Computed values

Crystal & Symmetry & Case & Method & Remark & Result \\
\hline
Os & P63/mmc & dissolved Sc & r²SCAN & this method missed its lab check on differences between solutes & activation energy for vacancy-mediated diffusion at equilibrium, referenced to the most stable site 6.02 eV \\
monoclinic zirconia & - & (Nb$_{Zr}$ + N$_{O}$) complex, charge -1, spin 1/2, on the O site with 4 Zr at a mean 2.21 Å, about C1 symmetry, nucleus: Zr with 6 O at 2.07 to 2.31 Å and 1 N at 2.19 Å, 3.34 Å from the atom with the most spin & PBEsol on HSE06 geometries & - & local spin population from Voronoi analysis 0.025 electrons \\
initially bare α-Al$_{2}$O$_{3}$(1$\bar{1}$02) slab carrying 8.2 adsorbed HF per nm² & - & surface unit cell of 1.22 nm² & r²SCAN+rVV10 & - & average Bader charge, before surface modification, on surface Al atoms that receive 1 added F 2.58 e; mean QTAIM (Bader) atomic charge of surface Al in the modified surface, 1 added F attached 2.61 e; avg. Al-O back bond length, surface before modification, intact bonds, surface Al with 1 added F 1.869 Å; mean d(Al–O) of intact back bonds, post-modification, surface Al with 1 added F 1.945 Å \\
H transfer from adsorbed SiHI$_{2}$ to the Mo/Si-terminated tetragonal MoSi$_{2}$(110) surface to give SiI$_{2}$* and H* & - & - & harmonic transition-state theory on rev-vdW-DF2 & this method missed its lab check on barriers & log10 k$_{fwd}$ (s⁻¹) at 200 °C 4.7; log10 k$_{fwd}$ (s⁻¹) at 300 °C 6.2; log10 k$_{fwd}$ (s⁻¹) at 400 °C 7.3; log10 of the reverse rate coefficient in s⁻¹ per surface site at 300 °C, for unit coverages of the reacting species 7.2 \\
cobalt & Fm$\bar{3}$m & substitutional-interstitial Mn-N pair (Mn on the Co site), cell with 108 lattice sites, defect–defect distance 1.91 Å, 4 bridging host atoms, N 5-fold coordinated to Co & r²SCAN & - & nearest N–Co separation 1.84 Å \\
Mn_6/m-HfO$_{2}$($\bar{1}$11) with 2.3 terminal OH/nm² and 2.3 bridging OH/nm² & - & unreacted with the surface & HSE06+D3(BJ)//r²SCAN+rVV10 & the same calculation in r2SCAN+rVV10 missed its lab check; rests on an intact structure that is metastable against reacting with the surface; the flat form isn't level & flat-lying to heaped or upright conversion energy -0.30 eV \\
the gas-phase dissociation Mo(CO)5(PMe3)⁻ (in loosely held pieces) → Mo(CO)4(PMe3)⁻ + CO & - & - & ωB97M-V//ωB97X-D3(BJ) & not checked against measurements & reaction energy for dissociation at 0 K 0.46 eV \\
V_O defect in the vicinity of the interface between Al$_{2}$O$_{3}$ and the As-terminated (001) surface of In$_{0.5}$Ga$_{0.5}$As & - & a-Al$_{2}$O$_{3}$ region, 1.8 Å from interface 1 (top face of As-terminated In$_{0.5}$Ga$_{0.5}$As(001) facing Al$_{2}$O$_{3}$) & r²SCAN & one site in one model; one charge is only metastable; the carrier is trapped on other atoms nearby; the same calculation in HSE06 missed its lab check & +1/0 trap level above the In$_{0.5}$Ga$_{0.5}$As valence band edge -0.43 eV \\
silicon segregated at the Cu(111)∥Al-terminated wz-AlN(0001) coincidence interface & - & areal solute density 1/0.72 nm⁻², commensurate 13:9 surface cells, θ = 13.9°, ε(AlN) = -2.2%, -2.2% & r²SCAN & this method missed its lab check; an idealized interface, with no sites tried inside the AlN; the conductor would break within itself first; includes a transfer of charge that parted faces wouldn't have & solute-induced change in the work of separation per solute atom in the Rice-Wang model, solute on the AlN side after fracture (negative = embrittling) 0.23 eV; change in work of separation per unit area, solute on the AlN fracture surface 0.05 J/m² \\
ordered In$_{0.25}$Al$_{0.75}$P & P$\bar{4}$3m & Mo$_{Al}$, atomically ordered alloy & r²SCAN & the spin is unsure & no. of unpaired electrons for defect charge +2 1; no. of unpaired electrons for defect charge +1 2; Mo site-projected magnetic moment inside the PAW augmentation sphere, defect charge +2 0.93 μB; Mo site-projected magnetic moment inside the PAW augmentation sphere, defect charge +1 1.60 μB \\
Pt solute atom in the [001]-tilt Σ5 (210) symmetric grain boundary of bcc Mo & - & solute concentration at the boundary of 1 atom/0.89 nm² & r²SCAN & not checked against measurements; the fracture surfaces are metastable & surface binding energy of the solute relative to a substitutional site in bulk Mo, negative for binding, at the most stable site on either fracture surface -1.89 eV \\
AlCl₃(ads) → AlCl₂(ads) + Cl(ads) on Al-terminated RuAl(100), CO-precovered at 11.2 nm⁻² & - & slab cell with a surface area of 1.07 nm² & harmonic transition-state theory on RPBE//rev-vdW-DF2 & it may split as it lands; the saddle has no imaginary mode on a rigid slab; the layer rearranges into a higher form than its reference, and a lower one may exist; may be too fast, as any rise to the separated fragments isn't counted; the reactant is unbound in this method, so this means little & log10 k$_{fwd}$ (s⁻¹) at 200 °C -31.7; log10 k$_{fwd}$ (s⁻¹) at 300 °C -24.4; log10 k$_{fwd}$ (s⁻¹) at 400 °C -19.2 \\
a-In–Ga–Zn–O with cation ratio In:Ga:Zn = 3:1:1 & - & O atom (bonded to 1 In, 1 Ga and 1 Zn; 3.39 Å from the defect) at an O vacancy holding one H (charge +1; as H on metal; the missing O was bonded to 4 In; nearest metals In at 2.1 Å, In at 2.3 Å, In at 2.3 Å, In at 2.5 Å and In at 3.1 Å) & LAK on r²SCAN geometries & such values missed their lab check; a learned potential made the glass & ¹⁷O quadrupolar coupling constant C_Q 4.14 MHz \\
substitutional titanium impurity at the Σ5 (310)[001] symmetric tilt grain boundary in face-centered cubic copper & - & one Ti atom per 0.20 nm² of GB area, tension normal to the GB at 0 K, lateral lattice parameters fixed, 40-site bicrystal, minimum width 3.6 Å, GB spacing 12 Å & GGA-PBEsol & not checked against measurements; usually a few % past an instability & highest normal stress reached in ideal tensile deformation 22.7 GPa \\
reaction of Ta(CH$_{3}$)$_{3}$ClI with HI to form Ta(CH$_{3}$)$_{3}$I$_{2}$ and HCl in the gas phase & - & - & ωB97X-D3(BJ) & - & activation entropy ΔS‡ at 298 K and 1 bar for the singlet pathway from isolated reactants -168.3 J/(mol K); zero-point energy correction to the activation enthalpy from separated reactants (singlet pathway) 4.2 kJ/mol \\
C_Si substitutional defect near the SiO$_{2}$-on-4H-SiC polar-face interfaces (model 3) & - & Si-face (0001) 4H-SiC/a-SiO$_{2}$ interface 1, site 5.1 Å into the SiO$_{2}$, bonded to 4 O & HSE06 & one site in one model & net spin magnetic moment in charge state -1 1 μB; d(C–O), shortest bond of the C atom, q = -1 1.362 Å; net atomic charge on the C atom from IAO population analysis, charge state -1 0.48 e; largest atomic Hirshfeld spin population, on C, charge state -1 0.56 μB \\